First-principles data

Compound, Symmetry, Case, Theory, Remark, Result
Pt₁₄CrNb, P1̄, -, HSE06, -, calculated band gap 0.00 eV
SnInPtCa, Cmc2₁, at 2 GPa, PBEsol, -, bulk modulus 88 GPa
Ba4N2BrI, R-3m, -, PBEsol, -, calculated band gap 0.95 eV
K₂CsCl₃, P3̄m1, -, SCAN, doubtful: it includes the strain energy of another functional's geometry, energy of formation -2.25 eV per atom
PdAu5, C2/m, on the lattice of NiAu5, r²SCAN, -, density of states within about 0.2 eV of the Fermi level 0.263 states/eV per atom
InRh₆Ir, P4/mmm, -, PET-OMAD-S (machine-learned potential), -, lowest optical phonon at the zone centre (negative if imaginary) 105.0 cm⁻¹
Cu₂NiBa, R3m, (0001) in-plane biaxial strain of +1%, PBEsol, -, "density of states within about 0.2 eV of the Fermi level 0.561 states/eV per atom; mean Fermi velocity 4.903 10⁵ m/s; energy relative to the unstrained cell 2.175 meV/atom; mean in-plane stress, positive in tension 1.852 GPa"
Sc₄As₂PSe, P4/mmm, -, HSE06, -, elastic constant C33 216.4 GPa; elastic constant C44 54.10 GPa; Poisson's ratio (Hill average) 0.221; longitudinal speed of sound in a polycrystal 6.348 km/s; transverse speed of sound in a polycrystal 3.798 km/s; elastic Debye temperature 462.2 K
FeRu₂Zr₃, P4/mmm, at 12 GPa, PBEsol, -, net moment 0.04 μB per atom
Al₄HgAs₄Se, R3m, -, HSE06, -, calculated smallest direct gap 1.921 eV
Rh₂USi₂, I4/mmm, (110) in-plane biaxial strain of +3.6%, HSE06, -, calculated band gap 0.00 eV
Cu₃PS₄, P4̄3m, -, PET-OMAD-S (machine-learned potential), -, lowest optical phonon at the zone centre (negative if imaginary) 79.32 cm⁻¹
AgPdTa, I4mm, -, MACE-MPA-0 (machine-learned potential), -, energy of formation -0.01 eV per atom
Al₄CdSb₄S, R3m, -, mTASK, -, hole mass (harmonic mean over directions) 0.282 m_e
InGa2NSb2, Cm, -, r²SCAN, -, lattice constant a 13.53 Å; lattice constant b 3.974 Å; lattice constant c 5.732 Å; density 6.045 g/cm³; mean distance to the nearest neighbour 2.256 Å; β of the conventional cell 114.1 °
AlCrTi₄N₂, P6̄m2, -, vdW-DF-C09, -, net moment 0.30 μB per atom
GeNH6F, R3m, -, HSE06+BSE, -, binding energy of the lowest direct exciton 1.059 eV; energy of the lowest bright exciton 5.582 eV; refractive index at 589 nm with excitons 1.672
Ti₃WHfC₅, R3m, -, MS0, -, density of states within about 0.2 eV of the Fermi level 0.202 states/eV per atom
lithium niobate-type TiMgO₃, -, (0001) in-plane biaxial strain of +2%, r2SCAN+rVV10, -, "hole mass (harmonic mean over directions) 2.288 m_e; energy relative to the unstrained cell 9.762 meV/atom; mean in-plane stress, positive in tension 7.558 GPa"
BaSiP₂O₈, C2/m, -, PBEsol, doubtful, hole mass (harmonic mean over directions) 2.093 m_e
Bi₂Si₂O₇, C2/m, -, mBJ, -, hole mass (harmonic mean over directions) 1.043 m_e
FeSe4, C2/m, -, SCAN, doubtful: it includes the strain energy of another functional's geometry, energy of formation -0.10 eV per atom
Ti3WRu3Co, P4mm, -, PBEsol, -, density 10.32 g/cm³; mean distance to the nearest neighbour 2.601 Å; lattice constant a 3.012 Å; lattice constant c 12.23 Å; mean distance from the W site to its 14 nearest neighbours 2.816 Å
ZrTiCN, R3m, -, MS-PBEl, -, volume 11.3 Å³ per atom
FePt2Pd6, C2/m, +4.5% shear strain between [001] and [010], PBEsol, -, density of states within about 0.2 eV of the Fermi level 1.093 states/eV per atom; spin polarisation near the Fermi level -7.78 %; largest spin moment on one atom 3.335 μB; energy relative to the unstrained cell 9.512 meV/atom; shear stress 4.712 GPa
In₄RhLa₂Ge₂, I4/mmm, using the La₂RhAl₄Ge₂ cell parameters, HSE06, -, calculated band gap 0.00 eV
GaNi₂Co, P4/mmm, -, SevenNet-l3i5 (machine-learned potential), without LO-TO splitting, top optical phonon 276 cm⁻¹
ZnCd₂Se₃, P3m1, -, PBEsol, -, elastic constant C33 96.33 GPa; elastic constant C44 15.40 GPa; Poisson's ratio (Hill average) 0.352; longitudinal speed of sound in a polycrystal 3.771 km/s; transverse speed of sound in a polycrystal 1.801 km/s; elastic Debye temperature 202.9 K
Al₅GaCo₆, Cmmm, "(001)-plane biaxial strain: +1%, cell clamped out of plane", HISS, -, calculated band gap 0.00 eV
AgK₂AsSeS₃, Cm, -, MACE-MPA-0 (machine-learned potential), -, energy of formation -0.54 eV per atom
NiCdO₂, Pmmm, -, PBEsol+DMFT, -, largest lasting moment of a d shell in the paramagnet 1.917 μB; largest instantaneous moment of a d shell 1.938 μB
ZrBi₃LiNa₂S₈, C2/m, -, PET-OMat-S (machine-learned potential), -, energy of formation -0.91 eV per atom